First-principles data

Q: What does DFT-PBEsol give for a (110)-oriented CoCu₂Ni₂ surface (I4/mmm) (7.0 Å film)?
A: The WF is 4.8 eV.

Q: What does DFT-HSE06 give for NbO₈Sc₂Ta (P1) (remark: doubtful: it includes the strain energy of another functional's geometry)?
A: The ScTaO₄–ScNbO₄ mixing energy (Pc endmembers as reference) is 0.457 meV atom⁻¹.

Task: estimate the DFT-PBE result for HfN₂W (P6̄m2).
Answer: bulk modulus B0 292 GPa

Q: What does SevenNet-l3i5 (machine-learned potential) give for a (001)-oriented γ-stannous fluoride surface (P4₁2₁2) (10.2 Å film)?
A: The surface energy γ is 0.1 J m⁻².

Task: estimate the DFT-PBEsol result for a (0001)-oriented Ga₃Pt₂ surface (P3̄m1) (15.7 Å film) (remark: doubtful).
Answer: electronic DOS in a window of about ±0.2 eV centered on the Fermi energy 0.223 states/eV per atom

Q: What does r²SCAN+D4 give for the (001) surface of In (Im-3m) (7.4 Å film)?
A: The surface energy γ is 0.5 J m⁻².
As measured, In (I4/mmm) has a mean surface energy of 0.63 J/m² (generally measured just below the melting point).

Q: What does r²SCAN+D4 give for the neutral In self-interstitial in GaIn₄P₅ (Cm) (30-atom cell, from the pure elements) (remark: doubtful: it includes the strain energy of another functional's geometry)?
A: The E_form is 3.0 eV.

Task: estimate the r²SCAN+rVV10 result for a neutral F interstitial in layered LiCoO2 (R-3m) (28-atom cell).
Answer: M_tot per cell 1 μB and max. atomic spin moment ms 0.397 μB

Task: estimate the r²SCAN+D3(BJ) result for HfPt₃Se₄Te₄ (P3m1).
Answer: atomic volume 25 A^3/atom

Q: What does r²SCAN+SOC give for a (100)-oriented HfSi₂Zr surface (P2₁/c) (12.2 Å film)?
A: The electronic DOS in a window of about ±0.2 eV centered on the Fermi energy is 0.442 states/eV per atom.

Q: What does DFT-PBEsol give for the (111) surface of aluminum (Al) (11.7 Å film)?
A: The surface energy γ is 1.0 J m⁻².
Measurements on Al (Fm-3m) find a mean surface energy of 1.08 J/m² (at the melting point).

Q: What does DFT (LDA) give for BaO₉Sn₃Sr₂ (P3̄m1)?
A: The atomic volume is 13 A^3/atom.